Computed values

With revPBE0, we obtain for Zn3Cd3S2SeTe3 [Cm, monoclinic] (remark: doubtful: it includes the strain energy of another functional's geometry) an energy of mixing from Cd6S2SeTe3 and Zn6S2SeTe3 in the Cm structure of 2.386 meV/atom.